Computed values

compound, space group, case, functional, remark, ²⁵Mg Fermi contact term a_iso [MHz], anisotropic ²⁵Mg hyperfine coupling constant b (A∥ = a + 2b) [MHz]
MgO, "Fm-3m, cubic", "N–Ga complex (N_{O}–Ga_{Mg}), charge +1, spin 1/2, about C2v symmetry, nucleus: Mg with 5 O at 2.08 to 2.11 Å and 1 N at 2.22 Å, 2.22 Å from the atom with the most spin", PBEsol on HSE06 geometries, the isotropic part lacks core polarization, 1.88, -0.17